Calculated properties

compound & space group & experiment & theory & result \\
\hline
HgCdSTe & R3m & - & PET-OMAD-S (machine-learned potential) & atomic volume 30 Å^3/atom \\
orthorhombic PNCl₂ (phosphonitrilic chloride) & Cmc2₁ & PNCl2 (Pnma): density 1.98 g/cm³ (298 K) & HSE06+D3 & cell length a 11.68 Å; b 6.740 Å; unit-cell parameter c 4.918 Å; density 1.988 g/cm³; nearest-neighbor distance averaged over all atoms 1.778 Å; mean Cl NN distance 1.997 Å \\